{"formula": "Cu2HgSnSe3Te", "sg": "Cm", "case": "-1.5% biaxial strain in the (010) plane", "xc": "DFT (PBEsol)", "lowest optical phonon at the zone centre (negative if imaginary) [cm⁻¹]": 32.19}
{"formula": "Bi3SbS4Br4", "sg": "P1", "case": "+1.2% biaxial strain in the (100) plane", "xc": "rVV10", "lowest optical phonon at the zone centre (negative if imaginary) [cm⁻¹]": 30.88}
{"formula": "Ag₂SnSTe₂", "sg": "P3m1", "xc": "DFT (PBEsol)", "lowest optical phonon at the zone centre (negative if imaginary) [cm⁻¹]": 32.43}
{"formula": "SnGeSi6", "sg": "P-42m", "case": "-1.2% biaxial strain in the (001) plane", "xc": "PET-OMAD-S (machine-learned potential)", "lowest optical phonon at the zone centre (negative if imaginary) [cm⁻¹]": 68.69}
{"formula": "Pb₃SnS₄", "sg": "Amm2", "case": "(001) plane strained biaxially by +0.8%", "xc": "rVV10", "lowest optical phonon at the zone centre (negative if imaginary) [cm⁻¹]": -53.46}
{"formula": "Mn₂FeMoO₆", "sg": "R3", "xc": "MACE-MPA-0 (machine-learned potential)", "remark": "doubtful: it relaxed to a cell whose proportions differ from the given one's by over 8%", "lowest optical phonon at the zone centre (negative if imaginary) [cm⁻¹]": 99.31}
{"formula": "Ag5In", "sg": "P-62m", "xc": "AM05", "lowest optical phonon at the zone centre (negative if imaginary) [cm⁻¹]": 75.05}
{"formula": "BaPd₂P₂", "sg": "I4/mmm", "xc": "MACE-MPA-0 (machine-learned potential)", "lowest optical phonon at the zone centre (negative if imaginary) [cm⁻¹]": 63.93}
{"formula": "CaAcGaO₄", "sg": "I4mm", "xc": "r2SCAN meta-GGA", "lowest optical phonon at the zone centre (negative if imaginary) [cm⁻¹]": 95.34, "mean electronic relative permittivity": 4.052, "long-wavelength refractive index (mean over directions)": 2.013, "birefringence (extraordinary less ordinary index)": 0.010}
{"formula": "Se₅S₃", "sg": "P1", "case": "under 4 GPa", "xc": "r2SCAN+D3(BJ)", "lowest optical phonon at the zone centre (negative if imaginary) [cm⁻¹]": 36.55}
{"formula": "LiBeZrAu", "sg": "F4̄3m", "xc": "PET-OMAD-S+D3(BJ) (machine-learned potential)", "lowest optical phonon at the zone centre (negative if imaginary) [cm⁻¹]": 189.2}
{"formula": "TaW₃", "sg": "Immm", "case": "(001) plane strained biaxially by +1%", "xc": "HSE06 hybrid DFT", "lowest optical phonon at the zone centre (negative if imaginary) [cm⁻¹]": 157.9}